DFT results

Crystal, Symmetry, System, Method, Remark, Result
monoclinic HfO2, P21/c, Ti on Hf's site next to interstitial O, HSE06, shallow levels aren't counted, highest stable charge 2 e; lowest stable charge -4 e
ordered Hf0.5Zr0.5O2, Pc, "Mg_Hf–Y_Hf center, chemically ordered alloy", HSE06, the host may rearrange around Mg_Hf–Y_Hf(+1); Mg_Hf–Y_Hf can rearrange into a lower defect; shallow levels aren't counted, highest stable charge 1 e
4H-SiC, P63mc, As on Si's site next to B on C's site, HSE06, shallow levels aren't counted, highest stable charge 1 e; lowest stable charge 0 e
wurtzite gallium(III) nitride, P6_3mc, Cd_Ga center, HSE06, shallow levels aren't counted, highest stable charge 0 e; lowest stable charge -1 e
InGaZnO4, P2/m, "Li on Zn's site next to interstitial H, an ordered alloy", HSE06, shallow levels aren't counted, highest stable charge 1 e; lowest stable charge 0 e
diamond cubic Si, Fd-3m, Zn on Si's site next to interstitial Na, HSE06, shallow levels aren't counted, highest stable charge 0 e; lowest stable charge -1 e
wurtzite AlN, P63mc, C on N's site next to Ga on Al's site, HSE06, C_N–Ga_Al(+5) may not be converged; shallow levels aren't counted, highest stable charge 5 e
zinc-blende Si0.5Ge0.5, F-43m, "V_Si center, chemically ordered alloy", HSE06, shallow levels aren't counted, highest stable charge 1 e; lowest stable charge -3 e
beta-gallia, C2/m, Ca_Ga–Cl_O center, HSE06, shallow levels aren't counted, highest stable charge 2 e; lowest stable charge 0 e
diamond (carbon), -, Al_C–O_C center, HSE06, shallow levels aren't counted, highest stable charge 1 e; lowest stable charge -2 e
alpha-aluminium oxide, R-3c, C_Al–F_O center, HSE06, C_Al–F_O can rearrange into a lower defect; shallow levels aren't counted, highest stable charge 3 e
α-quartz germanium oxide, P3_121, Al_Ge–Hf_Ge center, HSE06, the host may rearrange around Al_Ge–Hf_Ge(+1); shallow levels aren't counted, highest stable charge 1 e
m-zirconium oxide, -, Si_Zr–O_i center, HSE06, the host may rearrange around Si_Zr–O_i(+2); shallow levels aren't counted, highest stable charge 2 e
tetragonal rutile stannic oxide, -, V_O center, HSE06, shallow levels aren't counted, highest stable charge 2 e; lowest stable charge 0 e
bixbyite In2O3, Ia-3, Si on In's site next to interstitial F, HSE06, the host may rearrange around Si_In–F_i(+1); Si_In–F_i can rearrange into a lower defect; shallow levels aren't counted, highest stable charge 1 e
rutile titania, P4_2/mnm, V_O center, HSE06, sensitive to the host's soft mode; shallow levels aren't counted, highest stable charge 2 e; lowest stable charge 0 e
zinc-blende boron nitride, -, H_i–H_i center, HSE06, shallow levels aren't counted, highest stable charge 2 e; lowest stable charge 0 e
ZB gallium(III) arsenide, -, Si_As–V_Ga center, HSE06, Si_As–v_Ga(0) can rearrange into a lower defect; Si_As–v_Ga can rearrange into a lower defect; shallow levels aren't counted, highest stable charge 0 e
B4 zinc(II) oxide, -, N_O–H_i center, HSE06, N_O–H_i(+4) may not be converged; shallow levels aren't counted, highest stable charge 4 e
wurtzite BeO, P63mc, B on Be's site next to a vacancy of Be, HSE06, shallow levels aren't counted, highest stable charge 2 e